DFT results

Calculations on the WMo₄Ge₁₀ (001) surface (space group #69) (slab thickness = 11.7 Å) with DFT (LDA) yield a density of states within about 0.2 eV of the Fermi energy of 0.670 states/eV per atom.

Calculations on a neutral Se vacancy (next to 3 In and 3 Sb) in a sheet of InSbSe₃ (periodic cell with 20 atoms) with hybrid DFT (HSE06) yield a calculated largest gap near E_F of 0.951 eV and a calculated energy gap between occupied and unoccupied states of 0.951 eV.

Calculations on PdAu₄In (space group #12) with hybrid DFT (HSE06) yield a density of states within about 0.2 eV of the Fermi energy of 0.247 states/eV per atom.

Calculations on MgPd₂In (space group #123) with RPA@r2SCAN (remark: doubtful: the cell and its end members may not have kept one structure) yield an alloy formation enthalpy from the Pm3̄m parent compounds Pd₃In and Mg₃In of -349.1 meV per atom.

Calculations on a N-on-O substitution in K₂LaO₆I (space group #225) (with 4.17% nitrogen) with r2SCAN0 (remark: doubtful: the cells may be in different spin or electronic states, so their differences needn't come from the stated change) yield a calculated largest gap near E_F of 3.624 eV and a calculated energy gap between occupied and unoccupied states of 3.624 eV.

Calculations on the Ga₃N₂P (010) surface (space group #36) (slab thickness = 8.8 Å) with HISS yield an ionization potential of 6.28 eV.

With HISS, we obtain for Sb substituting for Te in Sc2GeTe (space group R-3m) (1 in 7) a density of states within about 0.4 eV of the Fermi energy of 0.147 states/eV per atom.

With hybrid DFT (HSE06), we obtain for a Mo-on-Zr substitution (14-fold site) in Zr₅Si₃ (space group #69) (1 out of 20) a density of states within about 0.4 eV of the Fermi energy of 0.698 states/eV per atom.

With DFT (r2SCAN), we obtain for a neutral Sb-on-Bi antisite in Na2BiSbTe4 (space group P2/m) (32-atom cell) a calculated largest gap near E_F of 1.073 eV and a calculated energy gap between occupied and unoccupied states of 1.073 eV.

Calculations on Y₂Cu₂Te (space group #187) with r2SCAN+SOC yield a density of states within about 0.4 eV of the Fermi energy of 0.580 states/eV per atom.

With HSE06+D3(BJ), we obtain for a neutral S antisite on the Mo site (next to 5 S and 1 Se) in Mo₅S₆Se₄ (space group #8) (periodic cell with 30 atoms) a calculated largest gap near E_F of 0.635 eV and a calculated energy gap between occupied and unoccupied states of 0.635 eV.

With DFT (r2SCAN), we obtain for the (010) surface of Mg2ZnO3 (space group Ama2) (7.9 Å film) a surface formation energy of 0.91 J/m^2.

Calculations on a Cd-on-Zn substitution in ScHf₂Rh₄Zn (space group #166) (1 out of 4) with DFT (r2SCAN) yield an energy of substitution of 0.50 eV.

Calculations on Sn substituting for Sb (8-fold site) in CaZn2Sb2 (space group Amm2) (1 in 12) with r2SCAN+SOC yield a density of states within about 0.4 eV of the Fermi energy of 0.182 states/eV per atom.

Calculations on a Sb-on-S substitution in NbMo₃SSe₇ (space group #156) (1 out of 4) with r2SCAN+rVV10 yield an energy of substitution of 2.23 eV.

With optB88-vdW, we obtain for a sheet of TiSTe (space group R-3m) (2 layers) (remark: doubtful) a work function Φ of 5.33 eV.

Calculations on Fe substituting for Co in CoPt3 (space group P-6m2) (1 in 9) with PBEsol+DMFT yield a maximum long-time d-shell magnetic moment in the paramagnetic phase of 2.915 μB and a highest instantaneous on-site magnetic moment of the d electrons of 3.060 μB.

Calculations on a Bi-on-Pb substitution in cubic Laves phase Au₂Pb (with 25% bismuth) with DFT (r2SCAN) yield an a-axis lattice constant of 8.048 Å, a mean distance between the dopant and its 16 nearest neighbours of 3.373 Å and a change in average atomic volume of 0.127 %.

Calculations on a neutral Sc vacancy (site 4 of 4) in Sc4InGa3N8 (space group P3m1) (48-atom cell) with DFT (r2SCAN) yield a calculated largest gap near E_F of 0.762 eV and a calculated energy gap between occupied and unoccupied states of 0.000 eV.

With MS-B86bl, we obtain for BaLaPd₂As₂ (space group #164) a density of states within about 0.4 eV of the Fermi energy of 0.328 states/eV per atom.

Calculations on Ga5Al3P2As6 (space group Pm) with DFT (r2SCAN) yield an a-axis lattice constant of 6.883 Å, a lattice parameter b of 3.975 Å and a c-axis lattice parameter of 13.17 Å.

Calculations on Ca2RhF8 (space group C2/m) with DFT (LDA) (remark: doubtful: the smearing may have much effect on the result) yield a magnetization M of 0.09 μB per atom.

Calculations on an I-on-Te substitution (next to 3 As) in Sn₂As₂Te₅ (space group #164) (1 out of 20) with PET-MAD-S 1.6 (machine-learned potential) (remark: doubtful: it includes the strain energy of another functional's geometry) yield an energy of substitution of -0.10 eV.

Calculations on a neutral Sb vacancy in InAu2Sb (space group Pm) (32-atom cell, from the pure elements) with hybrid DFT (HSE06) (remark: doubtful: it includes the strain energy of another functional's geometry) yield an E_form of 0.75 eV.